Simulation summary

DFT-r2SCAN predicts that H substituting for O in alpha-GaAgO2 (1 in 14) has a cell length a of 2.999 Å, a unit-cell edge length c of 18.86 Å, a ⟨d⟩ from the doped site to its 4 NNs of 2.179 Å and a ΔV/V (per-atom volumes) of 1.782 %.
DFT-r2SCAN predicts that Ta substituting for In in InP (1 in 16) has a cell length a of 5.894 Å, a ⟨d⟩ from the doped site to its 4 NNs of 2.450 Å and a ΔV/V (per-atom volumes) of -0.532 %.
DFT-r2SCAN gives Si substituting for As (site 3 of 7) in Al2GaIn4As7 in Cm (1 in 21) a cell length a of 13.87 Å, a lattice parameter b of 4.185 Å, a unit-cell edge length c of 12.55 Å, a ⟨d⟩ from the doped site to its 4 NNs of 2.474 Å and a ΔV/V (per-atom volumes) of -0.003 %.
DFT-PBEsol gives IrNi5Au2 in Immm a cell length a of 5.322 Å, a lattice parameter b of 5.310 Å, a unit-cell edge length c of 7.110 Å, a ρ of 14.54 g cm⁻³, a mean distance to the closest neighbouring atom of 2.587 Å and an average distance between Au and its 12 nearest neighbours of 2.611 Å.